| Crystal | Space group | System | Method | Remark | Result |
|---|---|---|---|---|---|
| tetragonal YNiB₄ | I4/mmm, no. 139 | - | DFT-r2SCAN | - | volume 10 Å³ per atom |
| orthorhombic La₂Ni₈P | Amm2, no. 38 | - | DFT-r2SCAN | - | formation energy -0.4 eV per atom |
| Ni2PdSn | Fm-3m | - | DFT-r2SCAN | - | electrons per atom (filled shells, Sn 5p) 3.0; band centre from the Fermi level (filled shells, Sn 5p) -4.23 eV |
| monoclinic Cs₃Rb₂US₆ | C2/m, no. 12 | - | DFT-HSE06 | - | theoretical band gap 0.2 eV |
| Ba2RhZnN | P4/mmm | - | r2SCAN+rVV10 | - | bulk modulus 61 GPa |
| monoclinic Sc₃SiTe₂ | C2/m, no. 12 | - | DFT-r2SCAN | - | unscreened plasma energy of free electrons 3.29 eV; least unscreened plasma energy over polarisations 2.77 eV; lowest plasmon 0.86 eV; width of clear window above plasmon 0.00 eV; sunlight absorbed by an opaque piece 60 %; daylight through a 10 nm film 38 % |
| cubic Ti₃NiGa₂N | Fd3̄m, no. 227 | - | DFT-r2SCAN | - | formation energy -1.0 eV per atom |
| Ag3GeO4 | P-43n | - | DFT-r2SCAN | - | theoretical band gap 0.0 eV |
| orthorhombic Ca₂BiTaO₆ | Cmc2₁, no. 36 | - | DFT-r2SCAN | - | electron mass (along c) 0.50 m_e; electron mass (along a) 0.85 m_e; electron mass (along b) 9.3 m_e |
| monoclinic K₂BaNpSe₄ | P2/m, no. 10 | 237Np Mössbauer resonance | r2SCAN+rVV10 | - | isomer shift against NpAl2 (Np) 2 mm/s |
| cubic Mo₃Zn₃C | Fd3̄m, no. 227 | - | DFT-r2SCAN | metallic, and in good metals electrons carry most of the heat | bulk over shear modulus 1.68; longitudinal sound speed 6.65 km/s; transverse sound speed 3.83 km/s; mean sound speed 4.25 km/s; Debye temperature 539 K; minimum lattice thermal conductivity 1.4 W/(m K) |
| monoclinic La₂IrSi | P2₁/m, no. 11 | - | DFT-r2SCAN | - | mean Bader charge (La) 1.32 e; mean Bader charge (Ir) -1.96 e; mean Bader charge (Si) -0.67 e |
| L12 HfRh₃ | - | - | DFT-r2SCAN | - | nearest neighbours (Hf–Rh) 2.77 Å |
| triclinic K₃Os(SO₂)(CN)₄·H₂O | P1̄, no. 2 | - | r2SCAN+rVV10 | - | nearest neighbours (O–H) 0.97 Å; nearest neighbours (C–N) 1.17 Å; nearest neighbours (O–S) 1.49 Å; nearest neighbours (Os–C) 2.01 Å; nearest neighbours (K–O) 2.72 Å |
| C14H15NO2 | P-1 | - | r2SCAN+rVV10 | - | bulk modulus 13 GPa |
| MoRh5Ga4 | P4/mmm | - | DFT-r2SCAN | - | colour CIELAB (L*) 78; colour CIELAB (a*) 0.00; colour CIELAB (b*) 2; colour CIELAB (C*) 2 |